Relaxed structures from a DFT study of C on Al's site at the threading edge (a-type) dislocation in AlN (P63mc)

They can include metastable forms and reference structures, such as a clean host or a free molecule. Learned potentials proposed many of the starting structures, and made any amorphous part.

The defect in the dipole's cell (Al339CN340, charge +1), relaxed in r2SCAN:
680
Lattice="26.4386 0 -0.0002 1.6211 26.9622 -0.0001 0 0 9.9566" pbc="T T T"
Al 22.202 10.849 0.002
Al 19.213 10.942 -0.001
Al 23.703 13.528 0.011
Al 20.725 13.573 0.012
Al 17.831 13.845 0.001
Al 25.102 16.37 0.014
Al 19.395 16.535 0.014
Al 16.451 16.731 0.003
Al 23.542 18.99 0.024
Al 21.111 19.196 0.022
Al 18.097 19.408 0.008
Al 24.072 21.815 0.052
Al 19.853 22.118 0.073
N 8.996 9.068 1.816
N 22.227 16.069 1.846
N 19.936 21.987 1.84
N 18.892 0.201 1.89
N 22.161 0.154 1.889
N 25.474 0.263 1.887
N 2.357 0.422 1.888
N 15.56 0.397 1.89
N 5.675 0.596 1.89
N 12.246 0.587 1.892
N 8.962 0.676 1.893
N 20.55 2.825 1.888
N 23.786 2.825 1.889
N 0.625 2.93 1.889
N 17.302 2.913 1.891
N 3.939 3.098 1.891
N 13.995 3.101 1.893
N 7.296 3.309 1.895
N 10.643 3.316 1.896
N 18.995 5.523 1.891
N 22.176 5.473 1.889
N 25.365 5.509 1.89
N 2.154 5.636 1.893
N 15.788 5.654 1.895
N 5.445 5.856 1.901
N 12.503 5.884 1.902
N 8.985 6.257 1.928
N 20.659 8.181 1.887
N 23.726 8.165 1.886
N 17.618 8.296 1.886
N 26.782 8.256 1.884
N 3.343 8.454 1.878
N 14.639 8.497 1.881
N 6.225 8.741 1.853
N 11.772 8.777 1.853
N 22.203 10.856 1.886
N 25.194 10.906 1.882
N 19.222 10.954 1.886
N 1.695 11.112 1.881
N 16.297 11.18 1.886
N 4.602 11.362 1.87
N 13.392 11.407 1.872
N 7.497 11.62 1.854
N 10.493 11.634 1.855
N 23.698 13.531 1.884
N 20.732 13.572 1.887
N 26.595 13.775 1.886
N 17.853 13.874 1.896
N 3.07 14.016 1.877
N 14.928 14.075 1.882
N 5.998 14.232 1.868
N 8.995 14.314 1.866
N 11.994 14.258 1.87
N 25.054 16.432 1.899
N 19.426 16.569 1.917
N 1.532 16.675 1.882
N 16.47 16.752 1.892
N 4.48 16.871 1.874
N 13.511 16.91 1.879
N 7.481 16.981 1.872
N 10.505 16.993 1.873
N 26.326 19.317 1.869
N 18.106 19.406 1.89
N 2.872 19.502 1.874
N 5.91 19.626 1.876
N 15.098 19.559 1.883
N 8.982 19.679 1.877
N 12.053 19.655 1.879
N 24.332 21.894 1.855
N 27.449 22.045 1.88
N 16.843 22.148 1.887
N 4.196 22.21 1.88
N 7.376 22.311 1.882
N 10.541 22.336 1.883
N 13.696 22.281 1.885
N 22.135 24.404 1.895
N 25.528 24.571 1.891
N 2.414 24.722 1.885
N 18.732 24.674 1.892
N 15.431 24.85 1.889
N 5.702 24.881 1.886
N 8.952 24.974 1.887
N 12.183 24.964 1.888
N 23.424 19.059 2.022
N 21.139 19.195 2.027
Al 25.886 21.104 2.423
Al 23.902 23.578 2.424
Al 20.37 23.673 2.438
Al 27.236 23.832 2.445
Al 18.914 2.014 2.466
Al 22.163 1.965 2.465
Al 25.445 2.056 2.467
Al 2.314 2.213 2.469
Al 15.611 2.195 2.468
Al 5.647 2.397 2.47
Al 12.285 2.394 2.47
Al 8.969 2.49 2.47
Al 20.574 4.622 2.473
Al 23.776 4.622 2.473
Al 0.567 4.719 2.474
Al 17.365 4.713 2.474
Al 3.839 4.884 2.476
Al 14.102 4.892 2.476
Al 7.191 5.096 2.497
Al 10.746 5.111 2.493
Al 19.101 7.316 2.482
Al 22.188 7.264 2.481
Al 25.283 7.3 2.481
Al 1.917 7.423 2.482
Al 16.051 7.447 2.483
Al 4.916 7.62 2.482
Al 13.071 7.648 2.482
Al 7.749 7.927 2.485
Al 10.26 7.951 2.489
Al 23.713 9.946 2.487
Al 20.685 9.963 2.488
Al 26.725 10.043 2.484
Al 17.691 10.087 2.487
Al 3.236 10.248 2.478
Al 14.76 10.297 2.48
Al 6.138 10.516 2.471
Al 11.864 10.549 2.473
Al 8.999 10.765 2.469
Al 22.205 12.618 2.496
Al 19.213 12.725 2.495
Al 25.21 12.672 2.491
Al 1.693 12.904 2.48
Al 16.316 12.981 2.485
Al 4.603 13.149 2.474
Al 13.401 13.192 2.477
Al 7.517 13.369 2.474
Al 10.481 13.383 2.475
Al 20.696 15.307 2.51
Al 23.734 15.261 2.508
Al 26.608 15.561 2.487
Al 17.859 15.673 2.495
Al 3.072 15.806 2.477
Al 14.934 15.865 2.483
Al 6.011 16.004 2.474
Al 11.984 16.03 2.477
Al 8.996 16.083 2.474
Al 25.043 18.2 2.524
Al 19.464 18.366 2.535
Al 1.454 18.471 2.471
Al 16.539 18.546 2.485
Al 4.429 18.655 2.471
Al 13.544 18.695 2.476
Al 7.46 18.761 2.471
Al 10.509 18.773 2.473
Al 18.392 21.198 2.454
Al 2.651 21.283 2.459
Al 15.23 21.347 2.47
Al 5.815 21.41 2.465
Al 12.101 21.442 2.47
Al 8.964 21.464 2.468
Al 17.031 23.941 2.456
Al 4.097 23.997 2.461
Al 7.346 24.101 2.465
Al 10.562 24.129 2.467
Al 13.775 24.074 2.466
Al 22.143 26.25 2.453
Al 25.464 26.353 2.458
Al 2.353 26.512 2.462
Al 18.806 26.462 2.46
Al 15.485 26.648 2.465
Al 5.67 26.675 2.465
Al 8.952 26.774 2.466
Al 12.206 26.766 2.467
Al 22.206 17.662 2.571
C 22.329 19.718 2.663
N 22.362 20.194 3.918
N 7.716 7.841 4.338
N 10.29 7.855 4.34
N 9.001 10.736 4.326
N 7.527 13.349 4.349
N 18.911 2.035 4.378
N 22.165 1.983 4.378
N 25.445 2.078 4.378
N 2.314 2.241 4.379
N 15.61 2.22 4.38
N 5.652 2.424 4.384
N 12.283 2.418 4.385
N 8.97 2.512 4.385
N 20.576 4.635 4.377
N 23.776 4.637 4.377
N 0.563 4.737 4.378
N 17.369 4.728 4.379
N 3.834 4.906 4.382
N 14.108 4.911 4.383
N 7.211 5.132 4.389
N 10.735 5.139 4.39
N 19.107 7.316 4.374
N 22.188 7.269 4.374
N 25.278 7.303 4.373
N 1.903 7.418 4.368
N 16.067 7.436 4.371
N 4.885 7.597 4.36
N 13.105 7.62 4.362
N 23.714 9.945 4.375
N 20.683 9.96 4.376
N 26.73 10.033 4.37
N 17.686 10.072 4.374
N 3.243 10.228 4.365
N 14.757 10.275 4.369
N 6.143 10.489 4.352
N 11.861 10.52 4.353
N 22.202 12.617 4.381
N 19.199 12.712 4.38
N 25.22 12.662 4.374
N 1.712 12.878 4.368
N 16.301 12.955 4.376
N 4.618 13.127 4.361
N 13.39 13.171 4.365
N 10.475 13.363 4.35
N 20.689 15.304 4.388
N 23.727 15.26 4.381
N 26.631 15.52 4.369
N 17.842 15.637 4.385
N 3.086 15.785 4.366
N 14.925 15.846 4.374
N 6.02 15.99 4.359
N 11.978 16.016 4.363
N 8.997 16.071 4.358
N 22.199 17.719 4.409
N 25.064 18.111 4.365
N 19.441 18.294 4.394
N 1.456 18.445 4.363
N 16.538 18.527 4.38
N 4.429 18.645 4.365
N 13.543 18.685 4.371
N 7.46 18.756 4.365
N 10.509 18.769 4.367
N 25.872 21.044 4.386
N 18.385 21.164 4.376
N 2.63 21.28 4.377
N 15.242 21.343 4.379
N 5.806 21.416 4.373
N 12.106 21.445 4.375
N 8.964 21.47 4.372
N 23.86 23.624 4.372
N 20.363 23.738 4.363
N 27.229 23.844 4.372
N 4.093 24.015 4.375
N 17.035 23.952 4.378
N 7.347 24.118 4.375
N 10.564 24.142 4.376
N 13.78 24.086 4.378
N 22.138 26.274 4.378
N 25.459 26.369 4.379
N 2.352 26.537 4.376
N 18.803 26.494 4.375
N 5.673 26.7 4.378
N 15.484 26.67 4.38
N 8.955 26.795 4.379
N 12.207 26.785 4.38
Al 7.297 3.336 4.949
Al 10.642 3.34 4.948
Al 5.435 5.863 4.937
Al 12.516 5.889 4.936
Al 8.989 6.311 4.857
Al 8.998 9.008 4.938
Al 24.267 21.893 4.918
Al 22.126 24.451 4.943
Al 25.523 24.577 4.945
Al 18.889 0.233 4.951
Al 22.163 0.179 4.951
Al 25.475 0.286 4.955
Al 15.555 0.429 4.956
Al 2.359 0.451 4.955
Al 5.677 0.621 4.955
Al 12.243 0.611 4.955
Al 8.962 0.696 4.955
Al 20.551 2.843 4.957
Al 23.788 2.845 4.956
Al 17.3 2.937 4.955
Al 0.625 2.953 4.956
Al 3.939 3.124 4.955
Al 13.994 3.126 4.954
Al 18.999 5.53 4.96
Al 22.177 5.482 4.961
Al 25.363 5.519 4.959
Al 2.146 5.646 4.955
Al 15.797 5.662 4.954
Al 20.659 8.174 4.971
Al 23.726 8.161 4.97
Al 26.783 8.248 4.967
Al 17.619 8.283 4.969
Al 3.341 8.435 4.964
Al 14.643 8.475 4.965
Al 6.23 8.705 4.953
Al 11.766 8.737 4.954
Al 22.202 10.841 4.982
Al 19.21 10.932 4.98
Al 25.205 10.888 4.978
Al 1.714 11.084 4.968
Al 16.281 11.15 4.971
Al 4.62 11.336 4.962
Al 13.377 11.379 4.965
Al 7.511 11.589 4.958
Al 10.482 11.603 4.959
Al 20.716 13.545 4.997
Al 23.708 13.506 4.994
Al 26.629 13.73 4.976
Al 17.821 13.829 4.981
Al 3.095 13.987 4.966
Al 14.905 14.047 4.972
Al 6.017 14.209 4.962
Al 11.978 14.235 4.965
Al 8.997 14.297 4.961
Al 25.111 16.335 4.996
Al 19.367 16.478 5.005
Al 1.559 16.645 4.97
Al 16.444 16.725 4.98
Al 4.497 16.854 4.965
Al 13.494 16.893 4.97
Al 7.487 16.97 4.963
Al 10.5 16.982 4.964
Al 23.537 18.831 4.967
Al 21.002 18.997 5.011
Al 26.353 19.281 4.987
Al 18.073 19.387 5.001
Al 2.876 19.492 4.965
Al 15.086 19.549 4.974
Al 5.912 19.624 4.963
Al 8.98 19.678 4.963
Al 12.047 19.652 4.966
Al 19.845 22.106 5.049
Al 27.423 22.063 4.956
Al 4.188 22.225 4.96
Al 16.842 22.166 4.969
Al 7.374 22.323 4.96
Al 10.541 22.346 4.961
Al 13.696 22.291 4.965
Al 2.412 24.748 4.953
Al 18.715 24.719 4.955
Al 5.702 24.904 4.957
Al 15.427 24.874 4.958
Al 8.953 24.993 4.957
Al 12.181 24.982 4.958
Al 22.22 16.049 5.057
N 6.225 8.739 6.832
N 11.772 8.777 6.831
N 8.996 9.068 6.795
N 4.603 11.36 6.849
N 7.497 11.619 6.832
N 10.493 11.634 6.833
N 6 14.231 6.846
N 8.996 14.314 6.844
N 11.993 14.257 6.849
N 7.483 16.981 6.85
N 23.587 18.961 6.805
N 24.01 21.751 6.792
N 20.024 21.974 6.83
N 22.159 0.144 6.866
N 18.89 0.201 6.868
N 25.463 0.241 6.867
N 2.353 0.416 6.867
N 15.56 0.396 6.867
N 5.674 0.594 6.869
N 12.246 0.587 6.87
N 8.962 0.675 6.871
N 20.551 2.821 6.867
N 23.785 2.821 6.867
N 0.62 2.922 6.868
N 17.302 2.914 6.869
N 3.937 3.096 6.87
N 13.995 3.101 6.871
N 7.295 3.308 6.873
N 10.643 3.316 6.874
N 18.996 5.523 6.869
N 22.176 5.473 6.868
N 25.364 5.508 6.868
N 2.152 5.633 6.872
N 15.788 5.655 6.874
N 5.445 5.854 6.879
N 12.503 5.883 6.881
N 8.985 6.257 6.906
N 20.66 8.183 6.866
N 23.725 8.168 6.865
N 17.619 8.298 6.865
N 26.781 8.257 6.863
N 3.344 8.45 6.857
N 14.639 8.496 6.859
N 22.203 10.865 6.866
N 25.192 10.91 6.862
N 19.224 10.962 6.867
N 1.698 11.105 6.858
N 16.296 11.179 6.864
N 13.392 11.406 6.851
N 20.738 13.601 6.872
N 23.694 13.552 6.866
N 26.607 13.758 6.863
N 17.847 13.871 6.876
N 3.074 14.011 6.856
N 14.926 14.073 6.861
N 22.232 16.166 6.898
N 25.099 16.382 6.872
N 19.397 16.558 6.898
N 1.544 16.665 6.86
N 16.463 16.749 6.869
N 4.485 16.871 6.852
N 13.508 16.91 6.858
N 10.505 16.993 6.852
N 21.052 19.202 6.86
N 26.366 19.293 6.86
N 18.089 19.403 6.877
N 2.881 19.501 6.851
N 5.914 19.627 6.853
N 15.096 19.558 6.864
N 8.982 19.679 6.855
N 12.052 19.655 6.858
N 27.389 22.034 6.856
N 16.866 22.148 6.864
N 4.182 22.208 6.861
N 7.373 22.311 6.861
N 10.542 22.336 6.862
N 13.702 22.28 6.864
N 22.118 24.414 6.863
N 25.488 24.5 6.86
N 2.402 24.71 6.863
N 18.732 24.669 6.863
N 15.433 24.848 6.867
N 5.698 24.878 6.864
N 8.951 24.973 6.866
N 12.183 24.963 6.867
Al 18.913 2.015 7.445
Al 22.165 1.959 7.445
Al 25.44 2.044 7.446
Al 2.312 2.209 7.448
Al 15.611 2.194 7.447
Al 5.646 2.396 7.448
Al 12.285 2.394 7.448
Al 8.969 2.49 7.448
Al 6.138 10.514 7.449
Al 8.999 10.765 7.447
Al 7.462 18.761 7.45
Al 22.651 20.482 7.444
Al 25.868 21.035 7.43
Al 18.421 21.188 7.426
Al 2.632 21.276 7.44
Al 15.242 21.346 7.447
Al 5.809 21.41 7.444
Al 12.104 21.442 7.448
Al 8.964 21.464 7.446
Al 23.827 23.593 7.421
Al 20.359 23.698 7.421
Al 27.227 23.82 7.439
Al 17.031 23.94 7.437
Al 4.093 23.994 7.442
Al 7.345 24.101 7.444
Al 10.562 24.129 7.446
Al 13.777 24.073 7.445
Al 22.136 26.259 7.437
Al 25.45 26.321 7.439
Al 2.349 26.503 7.443
Al 18.803 26.461 7.439
Al 15.485 26.648 7.443
Al 5.669 26.672 7.444
Al 8.952 26.773 7.445
Al 12.206 26.766 7.445
Al 20.575 4.62 7.452
Al 23.776 4.619 7.452
Al 0.564 4.715 7.453
Al 17.365 4.713 7.452
Al 3.837 4.882 7.455
Al 14.102 4.892 7.454
Al 7.19 5.095 7.476
Al 10.745 5.11 7.471
Al 19.102 7.317 7.461
Al 22.188 7.265 7.46
Al 25.282 7.3 7.46
Al 1.916 7.421 7.46
Al 16.052 7.448 7.461
Al 4.916 7.618 7.46
Al 13.072 7.648 7.461
Al 7.749 7.926 7.463
Al 10.26 7.951 7.468
Al 20.687 9.968 7.468
Al 23.712 9.95 7.466
Al 26.723 10.044 7.463
Al 17.694 10.091 7.465
Al 3.238 10.245 7.457
Al 14.76 10.296 7.458
Al 11.863 10.549 7.451
Al 22.205 12.632 7.476
Al 19.22 12.741 7.475
Al 25.206 12.681 7.47
Al 1.699 12.894 7.46
Al 16.315 12.979 7.465
Al 4.606 13.146 7.452
Al 13.4 13.191 7.456
Al 7.518 13.368 7.452
Al 10.481 13.383 7.453
Al 23.728 15.295 7.494
Al 20.709 15.356 7.498
Al 26.629 15.536 7.471
Al 17.854 15.672 7.479
Al 3.082 15.801 7.455
Al 14.932 15.864 7.461
Al 6.014 16.004 7.453
Al 11.983 16.03 7.455
Al 8.996 16.083 7.453
Al 22.238 17.894 7.481
Al 25.067 18.149 7.476
Al 19.499 18.384 7.488
Al 1.479 18.457 7.458
Al 16.539 18.542 7.467
Al 4.436 18.656 7.45
Al 13.543 18.695 7.455
Al 10.51 18.774 7.451
N 1.902 7.418 9.346
N 16.068 7.439 9.349
N 4.885 7.597 9.339
N 13.106 7.621 9.34
N 7.717 7.841 9.317
N 10.291 7.856 9.318
N 26.728 10.036 9.348
N 3.242 10.229 9.344
N 14.759 10.278 9.348
N 6.142 10.489 9.33
N 11.862 10.52 9.331
N 9.001 10.736 9.304
N 1.708 12.882 9.349
N 4.617 13.127 9.34
N 13.393 13.172 9.344
N 7.527 13.35 9.328
N 10.476 13.364 9.329
N 3.084 15.786 9.345
N 6.02 15.99 9.338
N 11.98 16.016 9.342
N 8.998 16.072 9.337
N 1.456 18.444 9.348
N 4.428 18.646 9.344
N 7.46 18.757 9.344
N 10.511 18.769 9.345
N 25.833 21.047 9.33
N 18.39 21.182 9.337
N 23.834 23.608 9.337
N 20.358 23.754 9.341
N 18.911 2.035 9.357
N 22.166 1.98 9.356
N 25.442 2.072 9.354
N 2.314 2.239 9.357
N 15.609 2.221 9.358
N 5.651 2.424 9.362
N 12.282 2.418 9.363
N 8.97 2.512 9.363
N 20.577 4.635 9.355
N 23.776 4.636 9.355
N 0.562 4.736 9.355
N 17.369 4.728 9.357
N 3.834 4.906 9.36
N 14.108 4.912 9.361
N 7.21 5.131 9.367
N 10.735 5.14 9.368
N 19.108 7.317 9.352
N 22.188 7.27 9.353
N 25.278 7.304 9.351
N 23.713 9.949 9.353
N 20.684 9.964 9.354
N 17.689 10.078 9.352
N 22.203 12.63 9.358
N 19.208 12.728 9.358
N 25.215 12.673 9.352
N 16.309 12.963 9.356
N 20.698 15.343 9.368
N 23.73 15.287 9.36
N 26.623 15.532 9.359
N 17.863 15.664 9.373
N 14.932 15.849 9.353
N 22.233 17.867 9.368
N 25.031 18.149 9.371
N 19.53 18.384 9.404
N 16.558 18.532 9.363
N 13.55 18.686 9.35
N 22.618 20.546 9.374
N 2.616 21.281 9.35
N 15.247 21.345 9.355
N 5.803 21.416 9.35
N 12.108 21.445 9.352
N 8.963 21.47 9.35
N 27.222 23.842 9.352
N 4.091 24.014 9.353
N 17.035 23.958 9.359
N 7.346 24.118 9.354
N 10.564 24.142 9.354
N 13.78 24.087 9.356
N 22.136 26.275 9.359
N 25.454 26.35 9.351
N 2.35 26.534 9.354
N 18.801 26.495 9.353
N 5.672 26.7 9.356
N 15.483 26.672 9.358
N 8.955 26.795 9.357
N 12.207 26.785 9.358
Al 8.989 6.311 9.835
Al 18.889 0.232 9.931
Al 22.165 0.174 9.929
Al 25.469 0.277 9.931
Al 2.358 0.45 9.933
Al 15.555 0.43 9.934
Al 5.677 0.62 9.933
Al 12.242 0.612 9.933
Al 8.961 0.696 9.933
Al 20.552 2.842 9.934
Al 23.788 2.844 9.934
Al 17.3 2.938 9.933
Al 0.623 2.951 9.933
Al 3.938 3.124 9.932
Al 13.994 3.126 9.932
Al 7.297 3.336 9.927
Al 10.642 3.341 9.927
Al 19 5.531 9.938
Al 22.178 5.483 9.939
Al 25.363 5.52 9.937
Al 2.145 5.646 9.932
Al 15.798 5.663 9.932
Al 5.434 5.863 9.915
Al 12.517 5.89 9.914
Al 20.66 8.177 9.948
Al 23.726 8.164 9.947
Al 26.782 8.25 9.945
Al 17.62 8.287 9.946
Al 3.34 8.436 9.942
Al 14.644 8.477 9.943
Al 6.23 8.705 9.931
Al 11.767 8.738 9.932
Al 8.998 9.008 9.916
Al 1.712 11.087 9.947
Al 16.284 11.155 9.949
Al 4.619 11.336 9.94
Al 13.378 11.38 9.943
Al 7.511 11.589 9.936
Al 10.482 11.603 9.937
Al 3.094 13.989 9.945
Al 6.017 14.21 9.941
Al 11.979 14.235 9.943
Al 8.997 14.297 9.939
Al 22.23 16.144 9.948
Al 4.496 16.855 9.944
Al 13.498 16.893 9.948
Al 7.487 16.97 9.941
Al 10.501 16.982 9.943
Al 26.349 19.305 9.942
Al 2.872 19.496 9.944
Al 5.91 19.624 9.942
Al 15.096 19.551 9.95
Al 8.981 19.678 9.941
Al 12.051 19.652 9.944
Al 27.384 22.057 9.934
Al 4.18 22.224 9.936
Al 16.846 22.171 9.946
Al 7.372 22.323 9.937
Al 10.541 22.346 9.939
Al 13.698 22.291 9.941
Al 22.133 24.445 9.932
Al 25.498 24.545 9.937
Al 2.406 24.744 9.934
Al 18.716 24.722 9.943
Al 5.701 24.903 9.935
Al 15.427 24.876 9.937
Al 8.952 24.992 9.936
Al 12.181 24.982 9.936
Al 25.203 10.895 9.954
Al 26.624 13.739 9.955
Al 14.908 14.049 9.95
Al 1.559 16.648 9.951
